TaNbSi3C5 (space group P3m1)
functional: hybrid DFT (HSE06)
near-Fermi-level density of states (DOS, window half-width ≈ 0.2 eV): 0.217 states/eV per atom

GeSi6C (space group Amm2)
functional: DFT-PBEsol
reflectance (589 nm): 38.79 %
RI at 589 nm: 4.244
imaginary part of the refractive index at 589 nm: 0.485
RI at 193 nm: 1.094
imaginary part of the refractive index at 193 nm: 2.826